First-principles data

AlAs2Ga2P (space group Imm2, No. 44)
functional: PET-OMat-S (machine-learned potential)
Debye temperature (elastic): 364.3 K

lithium bromide (space group Fm-3m, No. 225), cell parameters taken from LiCl
functional: DFT-PBE
Debye temperature (elastic): 364.9 K
experiment: unstrained LiBr (NaCl type, Fm-3m): Debye temperature = 267 K (298 K, diffraction, X-ray Debye-Waller factors)